Computed values

r2SCAN run on diamond-cubic Ge (Fd-3m), Li on Ge's site, charge -1, 2 unpaired electrons (remark: rough, as its electronic state depends on the k-points) finished: d(Li–Ge) to the closest Ge atom = 2.36 Å, interatomic distance r between Li and its 2nd–4th closest Ge atoms = 2.43 Å